DFT results

[SCAN] tetragonal TiNb3W2Al2 in #107: electronic density of states near the Fermi level (within about 0.4 eV) = 0.596 states/eV per atom
[DFT-r2SCAN] Zr3AlC2 MAX phase: electronic density of states near the Fermi level (within about 0.4 eV) = 0.266 states/eV per atom
[MS1] hexagonal TaV2N3 in #186: electronic density of states near the Fermi level (within about 0.4 eV) = 0.475 states/eV per atom
[HISS] tetragonal V2Cr3 in #139: electronic density of states near the Fermi level (within about 0.4 eV) = 0.537 states/eV per atom